Q: What does r²SCAN give for orthorhombic ZrAu6Zn5 [Cmmm, No. 65]?
A: The volume is 16.5 A^3/atom.

Q: What does r2SCAN+rVV10 give for monoclinic C12H10CrO6 [P21, No. 4]?
A: The volume is 10.2 A^3/atom.